- Rb2Hg3Se4 in Cm: r2SCAN+rVV10 formation enthalpy -0.69 eV/atom
- ordered K$_{1.5}$Na$_{1.5}$HTe in R-3m, no. 166: DFT (r2SCAN) formation enthalpy -0.81 eV/atom
- FeB-type hafnium monosilicide: DFT (r2SCAN) formation enthalpy -0.86 eV/atom [expt.: formation enthalpy = -142 kJ/mol (298 K)]
- WOBrCl in C2/m, no. 12: r2SCAN+rVV10 formation enthalpy -1.35 eV/atom
- CrS2 in P42/mnm: r2SCAN+rVV10 formation enthalpy -0.69 eV/atom
- thallous chloride in Cmcm, no. 63: optB86b-vdW formation enthalpy -1.13 eV/atom [expt.: TlCl (Pm-3m): formation enthalpy = -204.1 kJ/mol (298 K)]
- Cs$_{2}$SnBr$_{2}$Cl$_{2}$ in I4/mmm, no. 139: r2SCAN+rVV10 formation enthalpy -1.73 eV/atom
- tristrontium tungstate in P2$_{1}$/c, no. 14: DFT (r2SCAN) formation enthalpy -2.99 eV/atom
- K$_{4}$OCl$_{2}$ in I4/mmm, no. 139: DFT (r2SCAN) formation enthalpy -1.75 eV/atom
- SmCuZnGe2 in P4/nmm: DFT (r2SCAN) formation enthalpy -0.51 eV/atom
- K$_{2}$AgBi in Cmcm, no. 63: DFT (PBEsol) formation enthalpy -0.31 eV/atom
- Ga2PSe in P-3m1: rev-vdW-DF2 formation enthalpy -0.46 eV/atom
- cubic perovskite AgZnF$_{3}$: hybrid DFT (HSE06) formation enthalpy -1.91 eV/atom
- Li4TiO4 in Cmcm: r2SCAN+rVV10 formation enthalpy -2.61 eV/atom
- Li$_{4}$CaP$_{2}$ in R-3m, no. 166: hybrid DFT (HSE06) formation enthalpy -0.93 eV/atom
- LiNbO3-type zinc metatitanate in R3c, no. 161: DFT (r2SCAN) formation enthalpy -2.63 eV/atom [expt.: ZnTiO3 (R-3): formation enthalpy = -309.1 kcal/mol (298 K)]
- Os$_{2}$MoAl in Fm-3m, no. 225: DFT (r2SCAN) formation enthalpy -0.19 eV/atom
- ordered NBr$_{0.5}$Cl$_{0.5}$ in R3m, no. 160: r2SCAN+D4 formation enthalpy -0.02 eV/atom
- LiMgSn4 in P4/mmm: DFT (r2SCAN) formation enthalpy -0.04 eV/atom
- CaHgPb$_{6}$ in Fm-3m, no. 225: DFT (r2SCAN) formation enthalpy -0.17 eV/atom
- Cs$_{2}$AgGeCl$_{5}$ in Ima2, no. 46: DFT (r2SCAN) formation enthalpy -1.47 eV/atom
- SrPdP in P6$_{3}$/mmc, no. 194: DFT (r2SCAN) formation enthalpy -1.12 eV/atom
- LuFe$_{2}$B$_{2}$ in I4/mmm, no. 139, no spin: DFT (r2SCAN) formation enthalpy -0.27 eV/atom
- Cs$_{4}$HgTeF$_{4}$ in P3m1, no. 156: rev-vdW-DF2 formation enthalpy -2.20 eV/atom